According to LAK + Landauer transport, Cu at a (11-21)[1-100] STGB in hcp Ru (occupying Ru lattice sites, 2.39 solutes per nm²) (remark: the same calculation in r2SCAN missed its lab check on pure metals' clean boundaries; may not be converged) has a specific resistance added to the clean boundary's of 0.088 fΩ m², a specific resistance of 0.486 fΩ m², a mean electron reflection probability of 43.3 % and a Landauer conductance per area of 0.8911 ×10¹⁵ S/m².
At the LAK + Landauer transport level, Ni at the Σ5 (210)[001] symmetric tilt grain boundary in fcc Cu (occupying Cu lattice sites, 3.5 solutes per nm²) (remark: the same calculation in r2SCAN missed its lab check on pure metals' clean boundaries; the solute hardly binds there; the solute's site lies off the boundary plane) shows a specific resistance added to the clean boundary's of 0.052 fΩ m², a specific resistance of 0.198 fΩ m², a mean electron reflection probability of 18.6 % and a Landauer conductance per area of 0.9401 ×10¹⁵ S/m².
At the LAK + Landauer transport level, Ti at the Σ11 (113)[1-10] symmetric tilt grain boundary in bcc Mo (substituting for Mo, 1.01 solute atoms per nm²) (remark: the same calculation in r2SCAN missed its lab check on pure metals' clean boundaries; may not be converged) shows a specific resistance added to the clean boundary's of -0.002 fΩ m², a specific resistance of 0.908 fΩ m², a mean electron reflection probability of 51.6 % and a Landauer conductance per area of 0.5686 ×10¹⁵ S/m².
At the PBEsol + Landauer transport level, the Cl_Si substitutional defect at the (011) twin boundary of MnP-type NiSi (with 1.51 solute atoms per square nanometre) (remark: the same calculation in r2SCAN missed its lab check on pure metals' clean boundaries; may not be converged) shows a specific resistance added to the clean boundary's of 0.15 fΩ m², a specific resistance of 1.93 fΩ m², a mean electron reflection probability of 52.4 % and a Landauer conductance per area of 0.2712 ×10¹⁵ S/m².
According to r²SCAN + Landauer transport, Si at the Σ5 (310)[001] symmetric tilt grain boundary in fcc Rh (occupying Rh lattice sites, 1.09 solutes per nm²) (remark: this method missed its lab check on pure metals' clean boundaries; may not be converged) has a specific resistance added to the clean boundary's of 0.010 fΩ m², a specific resistance of 0.535 fΩ m², a mean electron reflection probability of 55.8 % and a Landauer conductance per area of 1.044 ×10¹⁵ S/m².
According to r²SCAN + Landauer transport, the fcc Ir Σ3(112)[1-10] symmetric tilt GB with S solute (occupying Ir lattice sites, 1.38 solutes per nm²) (remark: this method missed its lab check on pure metals' clean boundaries; may not be converged) has a specific resistance added to the clean boundary's of 0.042 fΩ m², a specific resistance of 0.617 fΩ m², a mean electron reflection probability of 55.1 % and a Landauer conductance per area of 0.8941 ×10¹⁵ S/m².
According to LDA + Landauer transport, Σ3 (112)[1-10] symmetric tilt grain boundary of CsCl-structured NiAl with substitutional Mn on Ni sites (with 2.49 solute atoms per square nanometre) (remark: the same calculation in r2SCAN missed its lab check on pure metals' clean boundaries; what a magnetic solute adds depends strongly on the functional; may not be converged) has a specific resistance added to the clean boundary's of 0.249 fΩ m², a specific resistance of 0.522 fΩ m², a mean electron reflection probability of 35.4 % and a Landauer conductance per area of 0.6788 ×10¹⁵ S/m².
According to PBEsol + Landauer transport, Co substituting for Si at the (112)[1-10] symmetric tilt grain boundary in C11b MoSi2 (1.22 solute atoms per nm²) (remark: the same calculation in r2SCAN missed its lab check on pure metals' clean boundaries; what a magnetic solute adds depends strongly on the functional; the functionals differ on the solute's moment; may not be converged; sensitive to the cell, as the crystal has few channels) has a specific resistance added to the clean boundary's of 21.3 fΩ m², a specific resistance of 35.0 fΩ m², a mean electron reflection probability of 83.5 % and a Landauer conductance per area of 0.02383 ×10¹⁵ S/m².
According to r²SCAN + Landauer transport, Al substituting for Cu at the (211) twin boundary in θ-CuAl2 (with 2.71 solute atoms per square nanometre) (remark: this method missed its lab check on pure metals' clean boundaries; may include another fault beside the boundary; may not be converged) has a specific resistance added to the clean boundary's of 0.053 fΩ m², a specific resistance of 0.967 fΩ m², a mean electron reflection probability of 47.9 % and a Landauer conductance per area of 0.4953 ×10¹⁵ S/m².
According to PBEsol + Landauer transport, H (interstitial) at the C54-TiSi2 (131) twin GB (2.74 solutes/nm², a < b < c setting) (remark: the same calculation in r2SCAN missed its lab check on pure metals' clean boundaries; may not be converged) has a specific resistance added to the clean boundary's of 0.060 fΩ m², a specific resistance of 1.98 fΩ m², a mean electron reflection probability of 55.2 % and a Landauer conductance per area of 0.2793 ×10¹⁵ S/m².
At the r²SCAN + Landauer transport level, Σ3 (112)[1-10] symmetric tilt grain boundary of CsCl-structured RuAl with substitutional Mg on Ru sites (with 2.29 solute atoms per square nanometre) (remark: this method missed its lab check on pure metals' clean boundaries; the solute changed the boundary's structure; may not be converged) shows a specific resistance added to the clean boundary's of 0.527 fΩ m², a specific resistance of 1.18 fΩ m², a mean electron reflection probability of 61.8 % and a Landauer conductance per area of 0.5227 ×10¹⁵ S/m².
At the LAK + Landauer transport level, interstitial C solute atom at the Σ27 asymmetric grain boundary of bcc W, (1 -4 1)/(-11 -4 5), 35.4° (77 sites prescreened with a machine-learned potential, this one at rank 3 from the most stable, 0.78 solute atoms per square nanometre) (remark: the same calculation in r2SCAN missed its lab check on pure metals' clean boundaries; the solute changed the boundary's structure) shows a specific resistance added to the clean boundary's of 0.090 fΩ m², a specific resistance of 1.75 fΩ m², a mean electron reflection probability (incident from the (1 -4 1) grain) of 57.5 %, a mean electron reflection probability (incident from the (-11 -4 5) grain) of 55.8 % and a Landauer conductance per area of 0.3246 ×10¹⁵ S/m².
According to PBEsol + Landauer transport, interstitial C at the Σ9 (221)[1-10] symmetric tilt grain boundary in fluorite CoSi2 (2.36 solute atoms per nm²) (remark: the same calculation in r2SCAN missed its lab check on pure metals' clean boundaries; may not be converged) has a specific resistance added to the clean boundary's of -0.32 fΩ m², a specific resistance of 1.58 fΩ m², a mean electron reflection probability of 56.4 % and a Landauer conductance per area of 0.3575 ×10¹⁵ S/m².